First-principles data

* Hf-Zr-Ru compound HfZr<sub>3</sub>Ru<sub>4</sub> (Pmmm, orthorhombic): r2SCAN meta-GGA average net Bader charge per Hf atom 1.56 e, average net Bader charge per Zr atom 1.56 e, average net Bader charge per Ru atom -1.56 e
* Co3Ga4 (R-3m): r2SCAN meta-GGA average net Bader charge per Co atom -0.38 e, average net Bader charge per Ga atom 0.29 e
* thallium silver gallium telluride TlAg<sub>2</sub>GaTe<sub>4</sub> (I-4, tetragonal): r²SCAN+rVV10 average net Bader charge per Tl atom 0.46 e, average net Bader charge per Ag atom 0.14 e, average net Bader charge per Ga atom 0.71 e, average net Bader charge per Te atom -0.36 e
* SrPdAgIn (R3m): r2SCAN meta-GGA average net Bader charge per Sr atom 1.40 e, average net Bader charge per Pd atom -0.94 e, average net Bader charge per Ag atom -0.58 e, average net Bader charge per In atom 0.12 e
* C<sub>22</sub>H<sub>12</sub>N<sub>6</sub>NiS<sub>4</sub> (P-1, triclinic): r²SCAN+rVV10 average net Bader charge per Ni atom 0.63 e, average net Bader charge per C atom 0.24 e, average net Bader charge per N atom -1.32 e, average net Bader charge per H atom 0.18 e, average net Bader charge per S atom -0.06 e
* Ag-In-Sn compound AgInSn (Cm, monoclinic): r2SCAN meta-GGA average net Bader charge per Ag atom -0.41 e, average net Bader charge per In atom 0.30 e, average net Bader charge per Sn atom 0.11 e
* B<sub>18</sub>CSi<sub>4</sub>Y (C2/m, monoclinic): r2SCAN meta-GGA average net Bader charge per Y atom 1.88 e, average net Bader charge per Si atom 1.06 e, average net Bader charge per B atom -0.25 e, average net Bader charge per C atom -1.59 e
* Fr2NaMnH6 (P-3m1): r2SCAN meta-GGA average net Bader charge per Fr atom 0.80 e, average net Bader charge per Na atom 0.82 e, average net Bader charge per Mn atom 0.95 e, average net Bader charge per H atom -0.56 e
* AgAu<sub>2</sub>Gd<sub>2</sub>Mg<sub>3</sub>Y (Amm2, orthorhombic): r2SCAN meta-GGA average net Bader charge per Gd atom 1.42 e, average net Bader charge per Y atom 1.63 e, average net Bader charge per Mg atom 1.30 e, average net Bader charge per Ag atom -3.00 e, average net Bader charge per Au atom -2.70 e
* Li-Cd compound Li<sub>13</sub>Cd<sub>3</sub> (Amm2, orthorhombic): r2SCAN meta-GGA average net Bader charge per Li atom 0.84 e, average net Bader charge per Cd atom -3.32 e
* Rh6IrAl (P4/mmm): r2SCAN meta-GGA average net Bader charge per Rh atom -0.31 e, average net Bader charge per Ir atom -0.11 e, average net Bader charge per Al atom 1.97 e
* O<sub>4</sub>PtS (C2/c, monoclinic): r2SCAN meta-GGA average net Bader charge per Pt atom 1.06 e, average net Bader charge per S atom 4.04 e, average net Bader charge per O atom -1.28 e